Calculated properties

According to r2SCAN meta-GGA, Nb₄Zr₉O₃ [P6₃/mmc, No. 194] has a Zr 4d orbital occupancy per atom of 2.9, a centre of gravity of the occupied Zr 4d states with respect to the Fermi energy of -1.70 eV, a Nb 4d orbital occupancy per atom of 4.3, a centre of gravity of the occupied Nb 4d states with respect to the Fermi energy of -1.65 eV, an O 2p orbital occupancy per atom of 4.9 and a centre of gravity of the occupied O 2p states with respect to the Fermi energy of -6.76 eV.
According to r2SCAN meta-GGA, ZnCo₆La₁₂ [Im3̄, No. 204] has a La 5d orbital occupancy per atom of 2.3, a centre of gravity of the occupied La 5d states with respect to the Fermi energy of -1.46 eV, a La 4f orbital occupancy per atom of 0.2, a centre of gravity of the occupied La 4f states with respect to the Fermi energy of -1.17 eV, a Co 3d orbital occupancy per atom of 7.9 and a centre of gravity of the occupied Co 3d states with respect to the Fermi energy of -1.73 eV.